Simulation summary

| Crystal | Space group | Case | Theory | Remark | Result | experiment |
|---|---|---|---|---|---|---|
| Ca2AuCu3Ge4 | P-4m2, No. 115 | indium-on-gold substitution, 1/4 substitution | r²SCAN+SOC | - | density of states within about 0.4 eV of the Fermi level 0.349 states/eV per atom | - |
| CsZnI3 | C2/m, No. 12 | (001) slab, thickness t = 12.3 Å | DFT-PBEsol | - | surface energy 0.04 J/m2 | - |
| CoNiAuCuN | Pmmm, No. 47 | - | TASK | - | net moment 0.38 μB/atom | - |
| B3N2As | P3m1, No. 156 | neutral nitrogen self-interstitial, vs. pure elements, 48 atoms/cell | PET-OMat-S (machine-learned potential) | - | defect formation energy 2.07 eV | - |
| BaCoTe2O8 | C2/m, No. 12 | - | mTASK | - | calculated band gap 1.65 eV | - |
| HfZr2Rh2NiAl3 | Cm | - | r²SCAN+SOC | - | density of states within about 0.4 eV of the Fermi level 0.518 states/eV per atom | - |
| ZrO2 | C2/m | (010) surface, 16.3 Å film | DFT (LDA) | doubtful: it includes the strain energy of another functional's geometry | surface energy 1.54 J/m2 | ZrO2 (monoclinic, P21/c): mean surface energy = 2.9 J/m² (surface enthalpy, hydrated surface, averaged over facets, calorimetry on nanoparticles) |
| MgHg2STeSe | Cm, No. 8 | - | DFT-r2SCAN | - | volume 29.0 Å³/atom | - |
| MgCdZnO3 | P63mc, No. 186 | - | DFT-r2SCAN | - | lattice constant a 3.334 Å; lattice constant c 16.47 Å | - |
| TaFeAs | Pnma, No. 62 | neutral tantalum antisite on the iron site, vs. pure elements, 24 atoms/cell | DFT-HSE06 | doubtful: it includes the strain energy of another functional's geometry | defect formation energy 0.75 eV | - |
| MgZr3Pt2PdAl2 | Cm, No. 8 | neutral aluminum antisite on the platinum site, vs. pure elements, 27 atoms/cell | r²SCAN+SOC | doubtful: it includes the strain energy of another functional's geometry | defect formation energy 1.81 eV | - |
| Y2ScCu3 | P4/mmm, No. 123 | - | DFT-HSE06 | doubtful: it includes the strain energy of another functional's geometry | energy of formation -0.25 eV/atom | - |
| A15 Ta3Pt | - | aluminum-on-platinum substitution, 1/8 substitution | DFT-r2SCAN | - | substitution energy 0.54 eV | - |
| Rh8Sn | I4/mmm, No. 139 | - | DFT-r2SCAN | - | energy of formation -0.07 eV/atom | - |
| ScZr4Se8 | R-3m | neutral Zr-on-Se antisite (4-fold site), 26-atom cell, from the pure elements | DFT-HSE06 | doubtful: it includes the strain energy of another functional's geometry | defect formation energy 3.84 eV | - |
| Y6In5Ga | Cmmm, No. 65 | - | HSEsol | - | density of states within about 0.4 eV of the Fermi level 0.446 states/eV per atom | - |
| Bi2Si3O9 | P63/m, No. 176 | - | DFT-HSE06 | doubtful: it includes the strain energy of another functional's geometry | energy of formation -2.37 eV/atom | - |
| NbCrCo | Amm2, No. 38 | neutral missing chromium atom (site 2 of 3), 36 atoms per supercell | DFT-HSE06 | - | density of states within about 0.4 eV of the Fermi level 0.785 states/eV per atom | - |
| BaSr2Pb2Nb4O15 | P3m1 | - | DFT-r2SCAN | - | hole mass (harmonic mean over directions) 1.756 m_e | - |
| Pb2SnS3 | Imm2, No. 44 | - | sX-LDA | - | calculated band gap 0.21 eV | - |
| Rb2AgNiF6 | Fm-3m, No. 225 | (110) slab, thickness t = 5.9 Å | DFT-PBEsol | - | electron affinity 5.17 eV | - |
| Y5Si3 | P63/mcm, No. 193 | cobalt-on-silicon substitution, 1/12 substitution | DFT-r2SCAN | - | density of states within about 0.4 eV of the Fermi level 0.628 states/eV per atom | - |
| Heusler MnCo2Sn | - | niobium-on-tin substitution, 1/8 substitution | DFT-r2SCAN | - | lattice constant a 5.952 Å; mean distance from the doped site to its 8 nearest neighbours 2.517 Å; change in volume per atom 0.060 % | - |
| RbLiTeCl6 | P312, No. 149 | - | DFT-r2SCAN | - | lattice constant a 6.645 Å; lattice constant c 7.356 Å | - |